| compound | space group | case | theory | remark | substitution energy E_sub [eV] |
|---|---|---|---|---|---|
| hexagonal Pt2Si3 | No. 194 | Fe_Pt defect, substituted fraction x = 1/12 | SevenNet-0 (machine-learned potential) | - | 0.10 |
| rhombohedral ZnAl6 | No. 166 | Si_Al defect (site 1 of 3), substituted fraction x = 1/24 | PET-OMat-S (machine-learned potential) | - | 0.48 |
| monoclinic ordered Si0.5Ge0.5 | No. 6 | Ga_Si defect (next to 4 Ge), substituted fraction x = 1/16 | DFT-PBE | - | 0.19 |
| orthorhombic ordered Ta0.5Nb0.5P | No. 44 | S_P defect (next to 4 Nb and 2 Ta), substituted fraction x = 1/18 | DFT-PBE | doubtful | -0.14 |
| trigonal TiSiC2 | No. 156 | In_Si defect (site 2 of 3), substituted fraction x = 1/9 | RPBE | doubtful: it includes the strain energy of another functional's geometry | 3.15 |
| monoclinic Sc3InGa2N6 | No. 8 | Zn_Ga defect (site 2 of 2), substituted fraction x = 1/4 | DFT-r2SCAN | - | 1.79 |
| SnS2 | - | As_S defect in a sheet, substituted fraction x = 1/24 | PBE+D3(BJ) | doubtful: it includes the strain energy of another functional's geometry | 2.27 |
| δ′-NbN | P63/mmc | Cl substituting for N, 1 in 18 | SevenNet-l3i5 (machine-learned potential) | - | 2.48 |
| tetragonal Na3VO4 | No. 121 | Zr_V defect, substituted fraction x = 1/4 | r²SCAN+D3(BJ)-ATM | - | 2.11 |
| MgRuSn4 | I4/mcm | Pt substituting for Ru, 1 in 4 | DFT-PBEsol | - | 0.23 |
| rhombohedral HfSiC2 | No. 160 | As_C defect (next to 1 Hf and 3 Si), substituted fraction x = 1/14 | DFT (LDA) | - | -0.49 |
| tetragonal CoAl3 | No. 123 | Zn_Co defect, substituted fraction x = 1/8 | DFT-PBEsol | - | 1.47 |
| tetragonal ordered AlP0.5As0.5 | No. 115 | S_As defect, substituted fraction x = 1/8 | PET-MAD-S 1.6 (machine-learned potential) | - | -0.79 |
| cubic NiCu2 | No. 225 | Mn_Ni defect, substituted fraction x = 1/8 | PET-OMat-S+D3(BJ) (machine-learned potential) | - | 0.43 |
| rhombohedral ordered In0.5Ga1.5O3 | No. 146 | Cd_Ga defect (site 2 of 3), substituted fraction x = 1/12 | PET-OMat-S (machine-learned potential) | - | 2.84 |
| tetragonal NbSiAs | No. 129 | vanadium on the niobium site, substituted fraction x = 1/8 | DFT-PBEsol | - | 0.65 |